First-principles data

r2SCAN+rVV10 predicts that the reaction Hf-O + H2O → Hf-OH + H-O of one molecule with one Hf-O bond in amorphous Hf2Si2O5N2 network (at one 2.21 Å bond picked for a low transition state, with the attacked Hf bonded to 6 O, and the leaving O to 3 Hf at angles of 99° and 137° to the bond, before the molecule comes) (remark: a learned potential made the glass) has a net Bader charge of the hafnium atom under attack of 2.64 e and a Bader effective charge of the departing O atom of -1.29 e.

r2SCAN+rVV10 predicts that the reaction Hf-O + H2 → Hf-H + H-O of one molecule with one Hf-O bond in amorphous HfO2 network (saddle-point configuration, one Hf–O bond (2.35 Å) picked for low saddle-point energy, attacked Hf bound to 6 O, leaving O shared by 3 Hf, angles of 101° and 139° with this bond) (remark: a learned potential made the glass) has a net Bader charge of the hafnium atom under attack of 2.62 e, a Bader effective charge of the departing O atom of -1.26 e, a Bader charge on the attacking H atom of the molecule of -0.46 e and a transferred-H Bader charge of 0.40 e.

r2SCAN+rVV10 gives the reaction Hf-O + H2O → Hf-OH + H-O of one molecule with one Hf-O bond in amorphous HfSiO4 network (FS of the reaction at a single 2.1 Å bond chosen for low ETS, 5 O around the attacked Hf and 3 Hf around the leaving O, its other bonds at 97° and 108° to this one) (remark: a learned potential made the glass; the attacked bond doesn't fully break) a net Bader charge of the hafnium atom under attack of 2.63 e, a Bader effective charge of the departing O atom of -1.34 e, a Bader charge of the oxygen from the molecule of -1.29 e and a transferred-H Bader charge of 0.69 e.